1. Sn₄Cu₂Ni [C2/m]: DFT (r2SCAN) volume 19 Å^3/atom
2. Sn4TeSe3 [Pm]: r2SCAN+rVV10 volume 28 Å^3/atom
3. Al₄PtB [I4₁/amd]: DFT (r2SCAN) volume 15 Å^3/atom
4. ordered Sr₀.₅Ca₀.₅Ga₀.₅Al₀.₅ [Amm2]: DFT (r2SCAN) volume 30 Å^3/atom
5. BiPd₇Te₂ [I4/mmm]: DFT (r2SCAN) volume 19 Å^3/atom
6. AlCo₂Zr₂ [Immm]: DFT (r2SCAN) volume 16 Å^3/atom
7. PdK₂CsO₂ [Pnnm]: r2SCAN+rVV10 volume 24 Å^3/atom
8. TlKRbCl₃ [P2₁/m]: r2SCAN+rVV10 volume 32 Å^3/atom